- Ti6O in P-31c, No. 163, r2SCAN structure: PBEsol + Boltzmann transport with a constant mean free path (remark: the same calculation in r2SCAN missed its lab check) apparent Hall density at T = 295 K based on the magnitude of the average RH 2.04 ×10²² cm⁻³, carrier Hall mobility normalised to a mean free path of 1 nm at 295 K 1.21 cm2/V·s
- Ag at the Σ9 (221)[1-10] symmetric tilt grain boundary in bcc Mo, substituting for Mo, 3.36 solute atoms per nm²: r2SCAN minimum Ag-Mo distance 2.60 Å, net Bader charge of the Ag solute atom -0.77 e, Δδn (normal expansion, relative to clean GB) 0.04 Å